Simulation summary

| formula | space group | functional | real part ε_1 of the complex permittivity for 633 nm light | imaginary part of the relative permittivity at 633 nm |
|---|---|---|---|---|
| RhPtGe4 | C2/c | r2SCAN | 6.1 | 23 |
| CuSc2Se4 | Fd-3m | r2SCAN | 5.9 | 1.6 |
| ZrV2Ru3 | P4/mmm | r2SCAN | 20 | 46 |
| Ca4Pd2Ga3 | C2/m | r2SCAN | -9.9 | 14 |
| Ta2Ru5As | Pbam | r2SCAN | 18 | 27 |
| Ba3RhAu | P21/m | r2SCAN | 2.6 | 13 |
| ordered Sn0.5Ge0.5 | P63mc | r2SCAN | 21 | 11 |
| PaP2 | P4/nmm | r2SCAN | 13 | 22 |
| LaPdGa5 | P4/mmm | r2SCAN | -11 | 32 |
| VNi5Zn4 | P4/mmm | r2SCAN | -7.2 | 19 |
| Ba2MgRh2 | Immm | r2SCAN | 0.18 | 17 |
| MgCo8 | I4/mmm | r2SCAN | -9.5 | 24 |
| CaPdSb | Pnma | r2SCAN | 6.1 | 5.3 |
| CaRhIrAs2 | I-4m2 | r2SCAN | 3.4 | 14 |
| Y3Zn3Ge2 | Cmcm | r2SCAN | 4.5 | 18 |
| Ca3YGa4 | P4/mmm | r2SCAN | -3.5 | 20 |
| YPd14Sb | P4/mmm | r2SCAN | -8.3 | 19 |
| ordered Pd3Ga0.5Al0.5 | Cmmm | r2SCAN | -5.1 | 21 |
| Hf6NiSb2 | P-62m | r2SCAN | -0.13 | 19 |
| Hf4GaC2S | P-6m2 | r2SCAN | 1.1 | 17 |
| ScPdGa | Pnma | r2SCAN | -3.1 | 14 |
| NbBeBi | Cmcm | r2SCAN+rVV10 | 8.3 | 19 |
| Lu3NiGa5 | P-62m | r2SCAN | 4.1 | 26 |
| YMgIr | P-62m | r2SCAN | -1.9 | 23 |